r2SCAN meta-GGA run on Ni5ZrO4(BO3)2 in Pmc21 finished: formation enthalpy = -1.94 eV atom⁻¹
r2SCAN meta-GGA run on Mo8Zn56F in F-43m, no spin finished: formation enthalpy = -0.03 eV atom⁻¹
HSE06 hybrid DFT run on NaNbWO6 in Imma finished: formation enthalpy = -2.35 eV atom⁻¹
r2SCAN meta-GGA run on TcAl4 in Cm finished: formation enthalpy = -0.40 eV atom⁻¹
r2SCAN+U run on ZnMnO(AsO4) in Pnma finished: formation enthalpy = -1.70 eV atom⁻¹
r2SCAN meta-GGA run on HfNb2C2 in Immm finished: formation enthalpy = -0.75 eV atom⁻¹
r2SCAN+rVV10 run on α-hexacelsian (barium aluminum silicate) finished: formation enthalpy = -3.30 eV atom⁻¹ [lab value: BaAl2Si2O8 (phase not stated): formation enthalpy = -4222.1 kJ/mol (298 K)]
r2SCAN meta-GGA run on perovskite ScRhO3 finished: formation enthalpy = -2.35 eV atom⁻¹